Calculated properties

When the (110) orthorhombic Y2PdGe surface (Amm2) (11.5 Å film) is calculated with r2SCAN meta-GGA, the D(E) averaged from about 0.2 eV below to about 0.2 eV above EF is 0.514 states/eV per atom. When a film, in (001) orientation, of Au5Cu4 (about 7 Å thick, with Zn for the outermost Au) is calculated with DFT-LDA (remark: doubtful), the D(E) averaged from about 0.2 eV below to about 0.2 eV above EF is 0.389 states/eV per atom. We ran r2SCAN meta-GGA on the (100) tetragonal LaRhGeO surface (P4/nmm) (6.2 Å film) and found that its D(E) averaged from about 0.2 eV below to about 0.2 eV above EF is 0.368 states/eV per atom. When the (110) surface of CaYAgAl (F-43m) (7.7 Å film) is calculated with r2SCAN meta-GGA, the D(E) averaged from about 0.2 eV below to about 0.2 eV above EF is 0.697 states/eV per atom. We ran r2SCAN meta-GGA on the (100) surface of Zr3Ir (I-42m) (13.3 Å film) and found that its D(E) averaged from about 0.2 eV below to about 0.2 eV above EF is 1.159 states/eV per atom. We ran HSE06 hybrid DFT on WMo (Fd-3m) (remark: doubtful) and found that its D(E) averaged from about 0.2 eV below to about 0.2 eV above EF is 0.344 states/eV per atom and its mean Fermi speed is 6.509 10⁵ m/s. We ran r2SCAN meta-GGA on the (001) orthorhombic ZrIr2Si surface (Cmcm) (3.4 Å film) and found that its D(E) averaged from about 0.2 eV below to about 0.2 eV above EF is 1.414 states/eV per atom. When the (110) tetragonal SrLa4Ag5 surface (P4/mmm) (8.0 Å film) is calculated with HSE06 hybrid DFT, the D(E) averaged from about 0.2 eV below to about 0.2 eV above EF is 0.791 states/eV per atom.